At the DFT-r2SCAN level, electron self-trapping in NaO2Pr (I41/amd, tetragonal) (remark: no self-trapped carrier was found) shows an energy gain upon self-trapping of 0.00 eV. At the r2SCAN+rVV10 with HSE06 band edges level, a N substitutional on S in Mg4STe3 (Pmn21, orthorhombic) (remark: further charges may be stable) shows a number of unpaired electrons in the 0 charge state of 1 and a number of unpaired electrons in the -1 charge state of 0.00.